| Compound | Symmetry | Theory | Result |
|---|---|---|---|
| monoclinic Sc<sub>2</sub>Mn<sub>3</sub>Sn | No. 12 | HSE | net spin moment 1.88 μ_B/atom |
| Sc2InAl2N5 | R3m | r2SCAN0 | calculated E<sub>g</sub> 2.98 eV |